With SCAN, we obtain for CdGa4As4S (R3m) (remark: doubtful: it includes the strain energy of another functional's geometry) a ΔH_f of -0.45 eV per atom.